Simulation summary

| formula | symmetry | method | energy above hull [meV/atom] | cohesive energy [eV/atom] | density [g/cm³] | experimental value |
|---|---|---|---|---|---|---|
| Nb3O7F | Cmmm | DFT (r2SCAN) | 16 | 6.59 | 5.12 | density = 4.37 g/cm³ (orthorhombic, calculated from X-ray cell) |